{"compound": "bare Mo(110)", "system": "reaction MoCl5 → MoCl4* + Cl* at a full inhibitor layer of butanal (bound by butanal → C4H7O* + ½ H2; 5.9 per nm²), 1.54 nm² cell", "method": "rev-vdW-DF2//r²SCAN+rVV10", "remark": "not checked against measurements; other bonds change too; the inhibitors move aside, over an unknown barrier", "reaction energy with the products still adsorbed, referenced to the separated reactants [eV]": -1.11}
{"compound": "bond scission of adsorbed CH3CH2C(C)O that gives CH3CHC(C)O* and H* on ruthenium (10-15)", "method": "RPBE//rev-vdW-DF2", "remark": "not checked against measurements", "reaction energy relative to isolated adsorbed species, without coadsorbate interactions [eV]": -0.40}